Simulation summary

r2SCAN predicts that SrIr2B2 [Fddd] has a modulus of the iridium nuclear quadrupole coupling e²Qq/h of 658 MHz and a position of the highest-frequency peak in the iridium NQR spectrum of 331 MHz. r2SCAN gives the Mössbauer signal from 197Au nuclei in CuAuSb4 [P21/c] a quadrupolar splitting for Au of -0.19 mm/s, a zz component of the Au electric-field-gradient tensor in its principal axis system of -1.63 ×10²¹ V/m² and a η of the EFG at Au of 0.68. r2SCAN gives ThPtH [P21/m] a zz component of the Th electric-field-gradient tensor in its principal axis system of -8.48 ×10²¹ V/m², a η of the EFG at Th of 0.31, a modulus of the thorium nuclear quadrupole coupling e²Qq/h of 638 MHz, a position of the highest-frequency peak in the thorium NQR spectrum of 188 MHz, a zz component of the Pt electric-field-gradient tensor in its principal axis system of 31.9 ×10²¹ V/m² and a η of the EFG at Pt of 0.90. r2SCAN with HSE06 band edges gives Bi on Ba's site in BaBiSbO6 [P-31c] (in equilibrium with the phases into which the crystal would decompose) (remark: further charges may be stable) a formation energy for EF in the middle of the band gap of 1.05 eV. r2SCAN + spin-orbit coupling gives Fe3Pt4Cu2 [C2/m] a Cu orbital moment for magnetization along [1 0 0.27] of -0.001 Bohr magnetons and a Cu orbital moment for magnetization along the b axis of -0.003 Bohr magnetons. r2SCAN+U predicts that LaVO3 [P21/c] has a magnetic moment of 0.0 μB/atom. r2SCAN+rVV10 gives Mg2NF(001) deposited on AlInAs2(001) [zincblende (100)] an ideal work of separation (W_sep) of 1.53 J m⁻², a d_min (film–substrate) of 1.89 Å and an interfacial dipole of -1.93 eV. r2SCAN gives a Cu/AlGaSb2(001) Schottky junction an interface energy E_int of 0.83 J m⁻².